Computed values

Co₃FeHf₄ (No. 139) / r2SCAN / wavelength (dip in reflectance) 740 nm / reflectance (dip in reflectance) 41 %